Calculated properties

## beta-Ga2O3, Ni_Ga, octahedral Ga site, +1 charge state, free-carrier scattering neglected, directionally averaged
PBEsol (partly with r²SCAN force constants) + T-matrix and Boltzmann transport results
remark: the same calculation in r2SCAN missed its lab check on dopants that give free carriers; the defect's scattering is probably a little low; the change in the bonds probably reaches beyond the atoms calculated
n_defect for a 10% reduction in κ_L at 300 K: 1.6e+20 cm^-3

## cubic Pt (space group Fm-3m, No. 225), under uniaxial tension along [100], all other stress components relaxed
r²SCAN results
remark: a lower, probably false magnetic state was set aside; past the first instability in r2SCAN
relative change in volume ΔV/V_0 under 7.5% tensile strain: 1.9 %
relative change in volume ΔV/V_0 under 10% tensile strain: 2.8 %
relative change in volume ΔV/V_0 under 12.5% tensile strain: 3.8 %
relative change in volume ΔV/V_0 under 15% tensile strain: 5.1 %
relative change in volume ΔV/V_0 under 17.5% tensile strain: 6.4 %
relative change in volume ΔV/V_0 under 20% tensile strain: 7.7 %

## amorphous SiO2 surface with 4.1 OH groups per nm², band of the Si-O stretch of OH bonded to Si (mixed with the motion of the slab's own bonds; the higher in wavenumber of 2 such; one mode per cell) at the reacting site before the step O-H* + O-Si(nPr)Cl2* → (O)2Si(nPr)Cl* + HCl (earlier: Si(nPr)Cl3 binds at O-H and loses Cl as HCl), computational cell 1.5 nm² in area
rev-vdW-DF2 results
remark: not checked against measurements; one small patch, and a learned potential made the glass
surface-normal component of the infrared intensity per cell: 140 km/mol

## amorphous In-Zn oxide (In:Zn = 5:1), O atom (bonded to 3 In and 1 Zn; 2.78 Å from the defect) at an O vacancy holding one H (charge -1; as H on metal; the missing O was bonded to 3 In; nearest metals In at 1.7 Å, In at 2.0 Å, In at 2.3 Å, In at 2.9 Å and Zn at 3.4 Å)
r²SCAN results
remark: not checked against measurements; a learned potential made the glass; the structure isn't a minimum in HSE06; it may ionize in a larger cell; metals trap two of the electrons, and in HSE06 such forms are almost never as stable as charge +1; without the cell's charged background, about 0.2 eV higher per unit of positive charge; with the core hole its sign may differ
initial-state contribution to the O 1s binding energy shift from the average over O atoms in the defect-free film: 0.31 eV
ΔE_B(O 1s, initial state) with respect to the same site in the defect-free cell: 0.05 eV

## sinoite (Si2N2O), C_N–C_N, charge 0, spin 1, about C1 symmetry, nucleus: O with 2 Si at 1.62 Å, 2.77 Å from the atom with the most spin
r²SCAN on HSE06 geometries results
quadrupolar coupling constant χ of oxygen-17: -4.79 MHz
N↑ − N↓ in the atom's Voronoi cell: 0.032 electrons

## gas-phase formation of MoClF4 and BCl2F from MoF5 and BCl3 via ligand exchange
transition-state theory with Eckart tunneling on r²SCAN-D4//ωB97X-D3(BJ) results
remark: not checked against measurements; overstated, as the saddle lies below the reactants
log10 of the bimolecular rate constant in cm³/(molecule·s) at 100 °C (high-pressure limit): -12.9
log10 of the bimolecular rate constant in cm³/(molecule·s) at 200 °C (high-pressure limit): -13.4
log10 of the bimolecular rate constant in cm³/(molecule·s) at 300 °C (high-pressure limit): -13.6
log10 of the bimolecular rate constant in cm³/(molecule·s) at 400 °C (high-pressure limit): -13.8

## aqueous equilibrium [MoO3(HPO4)]²⁻ + H3PO4 + H2O ⇌ [MoO2(HPO4)(H2PO4)(OH)(H2O)]²⁻, ligand, in any protonation state: phosphate
ωB97M-V/SMD//B3LYP-D4 with 12 explicit outer waters plus a DLPNO-CCSD(T) correction found without them results
remark: not checked against measurements, and ωB97M-V/SMD's mean absolute error on binding constants is 2.5 log units
log K at 25 °C: 1.8

## a-InGaZnO4 obtained at a quenching rate of 270 K ps⁻¹, O atom (bonded to 2 In, 1 Ga and 1 Zn; 3.46 Å from the defect) at interstitial H (charge -1; as a hydroxyl; nearest metals In at 2.4 Å, In at 2.6 Å, Zn at 2.6 Å, Zn at 2.8 Å and Ga at 2.9 Å)
HSE06 on r²SCAN geometries results
remark: such values missed their lab check; a learned potential made the glass; it may ionize in a larger cell; metals trap two of the electrons, and in HSE06 such forms are almost never as stable as charge +1; includes a lasting rearrangement of the glass; the sign means little, as η is near 1
nuclear quadrupole coupling constant C_Q of ¹⁷O: -3.14 MHz

## bare rutile SnO2(110), ordered monolayer of the phosphonic acid C11H26NO3P (R-PO(OH)2 → RPO3H* + H*, R = 11-aminoundecyl, H* on a surface anion), 3.11 × 10¹⁴ molecules/cm², 2 per cell
r²SCAN+rVV10 on rev-vdW-DF2 geometries results
remark: not checked against measurements; sensitive to the slab's thickness; a proton has passed between the heads, so the equation gives their average form
ΔE_rxn per molecule (vs uncoated surface + gas, negative if favourable): -4.65 eV

## the gas-phase protolysis Si(CH3)2(N(CH3)2)(OH) + H2O → Si(CH3)(N(CH3)2)(OH)2 + CH4
ωB97M-V//ωB97X-D3(BJ) results
ratio of the Eckart tunneling-corrected to the uncorrected rate constant for the highest TS at 100 °C: 3.7
ratio of the Eckart tunneling-corrected to the uncorrected rate constant for the highest TS at 200 °C: 2.1
ratio of the Eckart tunneling-corrected to the uncorrected rate constant for the highest TS at 300 °C: 1.6
ratio of the Eckart tunneling-corrected to the uncorrected rate constant for the highest TS at 400 °C: 1.4

## fluorinated monoclinic HfO2(001) surface with 7.6 bridging F atoms per nm², F atom (bonded to Hf of the surface) of reacted SiF4 (split into F3Si (on Hf and O) and F (on Hf)), surface coverage 0.95 nm⁻²
PBEsol ΔSCF on r²SCAN+rVV10 geometries results
remark: not checked against measurements; one of several forms of this termination; the surface is metastable, as it has a lower form; other products may be lower
ΔBE(F 1s) vs. F bonded to Si in SiF4(g): -4.64 eV

## non-crystalline In-Zn oxide of metal composition In:Zn = 1:1, O atom (bonded to 3 In at 2.11 to 2.13 Å), quenched structure 5, no defects
r²SCAN results
remark: such values missed their lab check; a learned potential made the glass
nuclear quadrupole coupling constant C_Q of ¹⁷O: 3.57 MHz
asymmetry η_Q of the quadrupole coupling tensor: 0.27

## β-ZrF4(100), ligand transfer F* + SiFCl3 → Cl* + SiF2Cl2, which hands Cl to a top Zr atom (originally bonded to 6 F), 1.54 nm² cell
RPBE//r²SCAN+rVV10 results
remark: not checked against measurements; the product has a lower form
ΔE (separated reactants → separated products): 0.31 eV
ΔE_des of the gaseous product: -0.35 eV

## reaction SiH3CH3* → CH3* + SiH3* on Ni/Si-terminated NiSi(111) precovered with 1.9 Me-amd per nm², 1.54 nm² cell, Me-amd: N,N'-dimethylacetamidinate
harmonic transition-state theory on rev-vdW-DF2 results
remark: this method missed its lab check on clean surfaces' barriers; the barrier may be too high, as the path starts above the reactants' lowest state; the layer rearranges into a higher form than its reference, and a lower one may exist; the search may have missed a lower arrangement of the layer; only an estimate, as no saddle converged
decadic logarithm of the forward rate coefficient in s⁻¹ at 200 °C: -6.6
decadic logarithm of the forward rate coefficient in s⁻¹ at 300 °C: -3.5
decadic logarithm of the forward rate coefficient in s⁻¹ at 400 °C: -1.3
base-10 logarithm of the reaction probability per incident gas molecule at 300 °C, if not blocked by the layer: -15.5

## 3-layer stack of α-In2Se3-type In2S3 (fourfold side down) in AbBcA BaAcB AbBcA stacking, stacking sequence read from the bottom up, capital letters denote anions
r²SCAN+rVV10 results
remark: rough, as the gap is nearly or fully closed
interlayer spacing between layers 1 and 2 from the bottom (nearest atomic planes): 2.997 angstrom
interlayer spacing between layers 2 and 3 from the bottom (nearest atomic planes): 2.994 angstrom

## Cd1 Te1, Sb_Cd, M_tot = 0 μ_B at q = +1, M_tot = 1 μ_B at q = 0
HISS results
remark: one vibration describes it poorly; such barriers missed their lab check, and real ones can be far lower
classical electron trapping barrier from configuration-coordinate potential energy curves, defect charge +1 before capture: 0.06 eV